First-principles data

r2SCAN+rVV10 predicts that Cs single atom on freestanding graphene with a one-hexagon pore whose 6 edge atoms are singly passivated by H (at the saddle point for penetration through the sheet) has a distance from the sheet's mid-plane of 0.00 Å, a Bader charge of Cs of 0.84 e, a μ_Cs (Hirshfeld) of 0.00 μ_B, a net spin magnetization of 0 μ_B, a minimum Cs–H separation of 2.36 Å and a minimum Cs–C separation of 3.04 Å. r2SCAN+rVV10 gives one Mo atom on free-standing monolayer 1H-MoSe2 with one Mo vacancy (at its most stable site) a distance from the sheet's mid-plane of 0.00 Å, a Bader charge of Mo of 1.08 e, a μ_Mo (Hirshfeld) of 0.00 μ_B, a net spin magnetization of 0 μ_B and a minimum Mo–Se separation of 2.53 Å. r2SCAN+rVV10 gives one Pd atom on free-standing graphene with a divacancy whose 4 rim atoms are replaced by N and O in turn (where it lands) (remark: this method missed its lab check) a distance from the sheet's mid-plane of 1.43 Å. r2SCAN+rVV10 gives Y single atom on free-standing graphene with a V_C defect whose 3 nearest-neighbour atoms are substituted by N (at the saddle point for penetration through the sheet) (remark: the highest hop lies on one face, not in the crossing) a distance from the sheet's mid-plane of 1.45 Å, a Bader charge of Y of 1.99 e, a μ_Y (Hirshfeld) of 0.00 μ_B, a net spin magnetization of 0 μ_B, a minimum Y–N separation of 2.17 Å and a minimum Y–C separation of 2.22 Å. r2SCAN+rVV10 predicts that one Fe atom on free-standing monolayer graphene with a V2 defect singly H-terminated at all 4 rim sites (at its most stable site) has a distance from the sheet's mid-plane of 0.16 Å, a Bader charge of Fe of 0.90 e, a μ_Fe (Hirshfeld) of 1.78 μ_B, a net spin magnetization of 2 μ_B, a minimum Fe–H separation of 1.79 Å and a minimum Fe–C separation of 1.98 Å. r2SCAN+rVV10 gives one V atom on free-standing monolayer h-BN with a six-atom hole (one ring) whose 6 rim atoms each carry one H (where it lands) (remark: this method missed its lab check) a distance from the sheet's mid-plane of 0.79 Å. r2SCAN+rVV10 predicts that one K atom on free-standing pristine graphene (at the transition state for passing through) has a distance from the sheet's mid-plane of 0.02 Å, a Bader charge of K of 0.76 e, a μ_K (Hirshfeld) of 0.18 μ_B, a net spin magnetization of 3 μ_B, a minimum K–C separation of 2.29 Å and an energy cost of deforming the sheet of 15.39 eV. r2SCAN+rVV10 predicts that one Ir atom on free-standing graphene with a trivacancy (at its adsorption site) (remark: this method missed its lab check) has a distance from the sheet's mid-plane of 0.00 Å. r2SCAN+rVV10 gives one Cu atom on free-standing pristine monolayer 1H-WSe2, at 4% biaxial tension (at the transition state for passing through) a distance from the sheet's mid-plane of 0.00 Å, a Bader charge of Cu of 0.10 e, a μ_Cu (Hirshfeld) of 0.11 μ_B, a net spin magnetization of 1 μ_B, a minimum Cu–W separation of 2.33 Å and a minimum Cu–Se separation of 2.53 Å. r2SCAN+rVV10 gives one Ir atom on free-standing monolayer 1T-PtSe2 with two Se vacancies, one in each face and as close as they can be (where it lands) (remark: this method missed its lab check) a distance from the sheet's mid-plane of 1.32 Å. r2SCAN+rVV10 gives single In atom on unsupported 1H-phase MoTe2 monolayer with one Mo atom removed (at the saddle point for penetration through the sheet) a distance from the sheet's mid-plane of 3.25 Å, a Bader charge of In of 0.50 e, a μ_In (Hirshfeld) of 0.02 μ_B, a net spin magnetization of 1 μ_B, a minimum In–Te separation of 2.86 Å and an energy cost of deforming the sheet of 1.07 eV. r2SCAN+rVV10 gives Na single atom + 2 V_S2 (adjacent columns) in free-standing 1H-MoS2 monolayer (at the saddle point for penetration through the sheet) a distance from the sheet's mid-plane of 0.00 Å, a Bader charge of Na of 0.77 e, a μ_Na (Hirshfeld) of 0.04 μ_B, a net spin magnetization of 1 μ_B, a minimum Na–Mo separation of 2.36 Å and a minimum Na–S separation of 2.73 Å. r2SCAN+rVV10 gives one Sn atom on free-standing monolayer 1H-MoS2 with Nb in place of one Mo (at the transition state for passing through) a distance from the sheet's mid-plane of 1.15 Å, a Bader charge of Sn of 0.93 e, a μ_Sn (Hirshfeld) of 0.01 μ_B, a net spin magnetization of 1 μ_B, a minimum Sn–S separation of 2.27 Å and a minimum Sn–Mo separation of 2.50 Å. r2SCAN+rVV10 gives one V atom on free-standing graphene with a 21.8° tilt boundary of pentagons and heptagons (where it lands) (remark: this method missed its lab check) a distance from the sheet's mid-plane of 1.53 Å. r2SCAN+rVV10 gives one Cd atom on free-standing pristine monolayer 1T-SnS2 (at its deepest site) a distance from the sheet's mid-plane of 0.59 Å, a Bader charge of Cd of 0.96 e, a μ_Cd (Hirshfeld) of 0.00 μ_B, a net spin magnetization of 0 μ_B and a minimum Cd–S separation of 2.52 Å. r2SCAN+rVV10 gives one Cr atom on a free-standing pristine MoS2 monolayer with the trigonal prismatic 1H structure (at the saddle point for penetration through the sheet) a distance from the sheet's mid-plane of 0.62 Å, a Bader charge of Cr of 0.91 e, a μ_Cr (Hirshfeld) of 0.51 μ_B, a net spin magnetization of 0 μ_B, a minimum Cr–S separation of 2.16 Å and a minimum Cr–Mo separation of 2.17 Å. r2SCAN+rVV10 predicts that a single Al atom adsorbed on unsupported monolayer h-BN with an O-substituted B vacancy (3 rim sites occupied by O) (at the saddle point for penetration through the sheet) has a distance from the sheet's mid-plane of 0.18 Å, a Bader charge of Al of 2.09 e, a μ_Al (Hirshfeld) of 0.34 μ_B, a net spin magnetization of 1 μ_B, a minimum Al–O separation of 1.79 Å and a minimum Al–B separation of 1.99 Å. r2SCAN+rVV10 predicts that one Rh atom on free-standing monolayer 1H-MoS2 with O substituting both S atoms of one column (at its adsorption site) (remark: this method missed its lab check) has a distance from the sheet's mid-plane of 2.65 Å. r2SCAN+rVV10 predicts that one Ag atom on an unsupported 1H-MoS2 monolayer in which a single Mo is replaced with Re (at the saddle point for penetration through the sheet) has a distance from the sheet's mid-plane of 0.00 Å, a Bader charge of Ag of 0.17 e, a μ_Ag (Hirshfeld) of 0.00 μ_B, a net spin magnetization of 0 μ_B, a minimum Ag–S separation of 2.37 Å and a minimum Ag–Re separation of 2.47 Å. r2SCAN+rVV10 gives one Nb atom on free-standing monolayer 1H-WSe2 with two Se vacancies, one in each face and as close as they can be (at the transition state for passing through) a distance from the sheet's mid-plane of 0.00 Å, a Bader charge of Nb of 0.77 e, a μ_Nb (Hirshfeld) of 0.62 μ_B, a net spin magnetization of 1 μ_B, a minimum Nb–W separation of 2.40 Å and a minimum Nb–Se separation of 2.79 Å. r2SCAN+rVV10 predicts that Rh (single atom) / pristine free-standing graphene (at the saddle point for penetration through the sheet) has a distance from the sheet's mid-plane of 0.47 Å, a Bader charge of Rh of 0.64 e, a μ_Rh (Hirshfeld) of 0.94 μ_B, a net spin magnetization of 3 μ_B, a minimum Rh–C separation of 1.92 Å and an energy cost of deforming the sheet of 13.61 eV. r2SCAN+rVV10 predicts that single Zr adatom on a free-standing h-BN monolayer containing a divacancy (at the saddle point for penetration through the sheet) (remark: an electronic state is unsure) has a distance from the sheet's mid-plane of 0.00 Å, a Bader charge of Zr of 1.73 e, a μ_Zr (Hirshfeld) of 1.13 μ_B, a net spin magnetization of 0 μ_B, a minimum Zr–N separation of 1.99 Å and a minimum Zr–B separation of 2.31 Å. r2SCAN+rVV10 predicts that single Mo atom on freestanding graphene with a divacancy reconstructed into three pentagons and three heptagons (at its adsorption site) (remark: this method missed its lab check) has a distance from the sheet's mid-plane of 1.80 Å. r2SCAN+rVV10 gives one Al atom on free-standing monolayer 1H-MoS2 with two S vacancies, one in each face and as close as they can be (where it lands) (remark: this method missed its lab check) a distance from the sheet's mid-plane of 2.08 Å.